Simulation summary

Calculations on Ag4Cu (space group C2/m) with r2SCAN-L yield a density of states within about 0.4 eV of the Fermi level of 0.275 states/eV per atom.